At the PET-OMat-S (machine-learned potential) level, SrMgCu2Si2 (P-3m1) shows a ΔH_f of -0.29 eV per atom.